Calculated properties

crystal, method, remark, shortest adsorbate-to-substrate Zn–W bond distance [Å], shortest adsorbate-to-substrate F–W bond distance [Å], longest Zn-F bond length in the adsorbate [Å]
W(110) with adsorbed ZnF2, rev-vdW-DF2, "an adsorbate has partly split; some starts fell apart, so it may be short-lived", 2.56, 2.01, 2.26